rev-vdW-DF2//r2SCAN+rVV10 run on Si(111) with one H bonded to every outermost Si atom, etch step (*Si)SiI3 + I(g) → *Si• + SiI4(g) (I• breaking the last Si-Si back bond; once the site has reacted with 2 HI), 1.15 nm² slab cell (remark: not checked against measurements; without the halogen atom's spin-orbit coupling) finished: energy of adsorption before the reaction step (negative if bound) = -0.69 eV
HSE06-D3(BJ)//r2SCAN+rVV10 run on (100)-oriented LiF surface, ligand transfer F* + AlCl3 → Cl* + AlFCl2, which hands Cl to a top Li atom (originally bonded to 5 F), 1.18 nm² slab cell (remark: not checked against measurements) finished: energy of adsorption before the reaction step (negative if bound) = -2.12 eV, reaction energy from the separated reactants to the separated products = -0.06 eV, E(adsorbed products) − E(separated reactants) = -2.06 eV, desorption energy of the product molecule = 2.00 eV
RPBE//r2SCAN+rVV10 run on β-Si3N4(0001) slab with 6.0 NH2 and 6.0 NH surface sites per nm², reaction N-H* + SiMe4 → N-SiMe3* + CH4 (first ligand exchange), A_cell = 1.50 nm² (remark: not checked against measurements) finished: energy change on reactant adsorption (adsorbed minus separated) = 0.19 eV, reaction energy from separated reactants to separated products = -0.25 eV, energy change on going from infinitely separated reactants to surface-bound products, before any desorb = -0.17 eV, desorption energy of the gaseous byproduct = -0.08 eV
r2SCAN+rVV10 run on hydroxylated α-Al2O3(0001), with 15.3 bridging OH per nm², reaction O-H* + Zr(OMe)4 → O-Zr(OMe)3* + MeOH (first ligand exchange), A_cell = 1.37 nm² (remark: not checked against measurements) finished: energy change on reactant adsorption (adsorbed minus separated) = -2.08 eV, reaction energy from separated reactants to separated products = -1.47 eV, overall reaction energy at the most favourable site found (isolated reactants → isolated products) = -1.57 eV, energy change on going from infinitely separated reactants to surface-bound products, before any desorb = -2.33 eV, desorption energy of the gaseous byproduct = 0.86 eV
r2SCAN+rVV10 run on (2×1)-reconstructed Si0.5Ge0.5(100) surface with each dimer atom terminated by one hydrogen atom, etch step (*Ge)2(*SiH)Ge• + CHF3(g) → (*Ge)2(*SiH)GeF + CHF2(g) (the dangling bond taking F from CHF3), A_cell = 1.22 nm² (remark: not checked against measurements; one random arrangement of the alloy) finished: energy change on adsorption of the intact reactant (negative if bound) = -0.21 eV, reaction energy from separated reactants to separated products = 0.58 eV, final-state energy relative to the separated reactants (products still adsorbed) = 0.36 eV, desorption energy E_des of the volatile product = 0.22 eV
HSE06-D3(BJ)//r2SCAN+rVV10 run on (01-12)-oriented InF3 surface, ligand transfer F* + TiCl4 → Cl* + TiFCl3, which hands Cl to a top In atom (originally bonded to 6 F; already with 1 Cl in place of as many F), 1.17 nm² slab cell (remark: not checked against measurements) finished: energy of adsorption before the reaction step (negative if bound) = -1.68 eV, reaction energy from the separated reactants to the separated products = -0.23 eV
rev-vdW-DF2//r2SCAN+rVV10 run on bare Cu2O(111), reaction WF6 → WF5* + F* (dissociative adsorption), A_cell = 1.24 nm² (remark: not checked against measurements; includes a rearrangement of the surface; other bonds change too) finished: energy change on reactant adsorption (adsorbed minus separated) = -1.04 eV
rev-vdW-DF2//r2SCAN+rVV10 run on OH-terminated α-cristobalite SiO2(101), 4.9 single SiOH/nm², reaction O-SbCl2* + Sb(SiMe3)3 → O-SbCl(Sb(SiMe3)2)* + SiMe3Cl (ligand swap with a co-reactant; following O-H* + SbCl3 → O-SbCl2* + HCl; the grafted Sb is bonded to one O of the surface), in-plane supercell area 1.63 nm² (remark: not checked against measurements) finished: energy of adsorption before reaction, with negative values for bound states = -0.96 eV, reaction energy from separated reactants to separated products = -0.92 eV, reaction energy excluding product desorption (separated reactants to adsorbed products) = -1.55 eV, desorption energy E_des (gaseous product) = 0.63 eV
r2SCAN+rVV10 run on clean GaAs(110), strained by −3.0% in its plane, reaction AsH3(g) → AsH2* + H* (dissociative adsorption; AsH2 goes to the Ga atom and H to the As atom) at two bonded surface atoms (bare Ga and bare As), 1.27 nm² cell (remark: not checked against measurements) finished: energy of adsorption before reaction, with negative values for bound states = -0.64 eV, E_rxn (product vs. separated reactants) = -0.08 eV, energy change from the separated reactants to the product, at the best site located = -0.69 eV
ωB97M-V//r2SCAN+rVV10 run on Ge(100)-(2×1), with one SH and one H on each dimer, and every SH on the same side of the row, etch step (*Ge)2(*GeH)Ge(SH) + HCl(g) → (*Ge)(*GeH)GeCl(SH) + *GeH (HCl breaking the Ge-Ge back bond), at a site where one Ge atom starts bonded to S at 2.26, Ge at 2.45, Ge at 2.46, Ge at 2.50 Å, 1.28 nm² cell (remark: not checked against measurements) finished: energy of adsorption before the reaction step (negative if bound) = -0.23 eV, product energy with respect to the separated reactants = 0.42 eV, product energy relative to the isolated reactants, at the most favourable site found = 0.31 eV
ωB97M-V//r2SCAN+rVV10 run on β-ZrF4(100) with one added ZrF4 unit, ligand transfer F* + SOCl2 → Cl* + SOFCl, which hands Cl to the added Zr atom (originally bonded to 6 F), 1.54 nm² cell (remark: not checked against measurements) finished: energy of adsorption before the reaction step (negative if bound) = -1.11 eV, reaction energy from the separated reactants to the separated products = 0.14 eV, E(adsorbed products) − E(separated reactants) = -0.24 eV, desorption energy of the product molecule = 0.38 eV
ωB97M-V//r2SCAN+rVV10 run on clean GaP(110), etch step HCl(g) → Cl (on 1 Ga) + H (on 1 P) (HCl splitting its H-Cl bond, starting over Ga and P), 1.25 nm² slab cell (remark: not checked against measurements) finished: energy of adsorption before the reaction step (negative if bound) = -0.37 eV, product energy with respect to the separated reactants = -1.37 eV, ΔE of the same dissociation (separated reactants → most stable product found, not necessarily bonded as written) = -1.59 eV
HSE06-D3(BJ)//r2SCAN+rVV10 run on H-covered InN(0001), reaction H2O(g) + H* → OH* + H2(g) (exchange with a surface group; the molecule's H atom bonds to the surface group's H atom, and the rest of the molecule stays on the surface) at a surface In atom, H on three top atoms in four, 1.30 nm² cell (remark: not checked against measurements) finished: energy of adsorption before reaction, with negative values for bound states = -1.11 eV, reaction energy from separated reactants to separated products = -0.42 eV, reaction energy excluding product desorption (separated reactants to adsorbed products) = -0.53 eV, desorption energy E_des (gaseous product) = 0.11 eV
HSE06-D3(BJ)//r2SCAN+rVV10 run on a-HfOF2, ligand transfer F* + Sn(acac)2 → acac* + SnF(acac), which hands acac to a top Hf atom (originally bonded to 6 F), 1.39 nm² slab cell (remark: not checked against measurements; one site of one small amorphous model) finished: energy of adsorption before the reaction step (negative if bound) = -1.31 eV, reaction energy from the separated reactants to the separated products = -0.88 eV, E(adsorbed products) − E(separated reactants) = -1.74 eV, desorption energy of the product molecule = 0.85 eV
rev-vdW-DF2//r2SCAN+rVV10 run on bare (010) surface of β-Ga2O3, etch step *Ga + *OH + HBr(g) → *Ga-Br + H2O(g) (HBr turning OH into H2O; once the site has reacted with 1 HBr), A_cell = 1.37 nm² (remark: not checked against measurements; the surface is metastable, as it has a lower form) finished: energy change on adsorption of the intact reactant (negative if bound) = -0.58 eV, reaction energy from separated reactants to separated products = -0.10 eV, final-state energy relative to the separated reactants (products still adsorbed) = -1.26 eV
rev-vdW-DF2//r2SCAN+rVV10 run on clean InSb(110), reaction PH2C(CH3)3(g) → PHC(CH3)3* + H* (dissociative adsorption; PHC(CH3)3 goes to the In atom and H to the Sb atom) at two bonded surface atoms (bare In and bare Sb), 1.80 nm² cell (remark: not checked against measurements) finished: energy of adsorption before reaction, with negative values for bound states = -0.87 eV, E_rxn (product vs. separated reactants) = -0.20 eV
r2SCAN+rVV10 run on GaN(10-10), with one NH2 on each top Ga and one H on each top N, etch step *NH + HF(g) → F (held as an anion, near the surface but with no covalent bond to it) + *NH-H (HF splitting its H-F bond), 0.99 nm² cell (remark: not checked against measurements) finished: energy change on adsorption of the intact reactant (negative if bound) = -0.66 eV
r2SCAN+rVV10 run on 5-fold site of α-AlF3(01-12), ligand transfer F* + Zn(C2H5)2 → C2H5* + ZnF(C2H5), which hands C2H5 to a top Al atom (originally bonded to 5 F), 1.92 nm² slab cell (remark: not checked against measurements) finished: energy of adsorption before the reaction step (negative if bound) = -1.43 eV, E(adsorbed products) − E(separated reactants) = -0.80 eV, ΔE (separated reactants → separated products, most stable surface structure found) = 1.30 eV
HSE06-D3(BJ)//r2SCAN+rVV10 run on clean MgO(100), reaction Si2Cl6 → SiCl3* + SiCl3* (dissociative adsorption; SiCl3 = trichlorosilyl), in-plane supercell area 1.41 nm² (remark: not checked against measurements; that state lies past the path's highest saddle) finished: energy of adsorption before reaction, with negative values for bound states = -2.37 eV
rev-vdW-DF2//r2SCAN+rVV10 run on uncovered amorphous InGaZnO4 surface, etch step CHF3(g) → CHF2 (on 1 O) + F (on 1 Ga), with the surface's O-Ga parted (CHF3 breaking its C-F bond), 1.16 nm² slab cell (remark: not checked against measurements; one patch of a glass that a learned potential made) finished: energy of adsorption before the reaction step (negative if bound) = -0.54 eV, product energy with respect to the separated reactants = -1.66 eV
rev-vdW-DF2//r2SCAN+rVV10 run on clean AlN(10-10) surface, reaction AsH3(g) → AsH2* + H* (dissociative adsorption; AsH2 goes to the Al atom and H to the N atom) at two top atoms that face each other across a trough (bare Al and bare N), A_cell = 1.23 nm² (remark: not checked against measurements) finished: energy change on reactant adsorption (adsorbed minus separated) = -0.87 eV, energy change on forming the product from the separated reactants = -1.81 eV
rev-vdW-DF2//r2SCAN+rVV10 run on clean Ru(0001), reaction CCTBA → CO* + C11H10Co2O5* (dissociative adsorption), in-plane supercell area 1.01 nm² (remark: not checked against measurements) finished: energy of adsorption before reaction, with negative values for bound states = -0.57 eV, E_rxn (product vs. separated reactants) = -3.21 eV, energy change from the separated reactants to the product, at the best site located = -5.74 eV
RPBE//r2SCAN+rVV10 run on (0001)-oriented LaF3 surface, ligand transfer F* + TiCl4 → Cl* + TiFCl3, which hands Cl to a top La atom (originally bonded to 9 F; already with 1 Cl in place of as many F), 1.33 nm² slab cell (remark: not checked against measurements; other bonds change too) finished: energy of adsorption before the reaction step (negative if bound) = 0.19 eV, reaction energy from the separated reactants to the separated products = -0.14 eV, E(adsorbed products) − E(separated reactants) = 0.14 eV, desorption energy of the product molecule = -0.29 eV
RPBE//r2SCAN+rVV10 run on hydroxylated rutile-phase SnO2(110) bearing 4.7 terminal and 4.7 bridging OH groups per nm², reaction OH* + H2S → SH* + H2O (surface group's replacement), in-plane supercell area 1.29 nm² (remark: not checked against measurements; sensitive to the slab's thickness) finished: energy of adsorption before reaction, with negative values for bound states = 0.02 eV, reaction energy from separated reactants to separated products = -0.01 eV, reaction energy excluding product desorption (separated reactants to adsorbed products) = 0.09 eV, desorption energy E_des (gaseous product) = -0.10 eV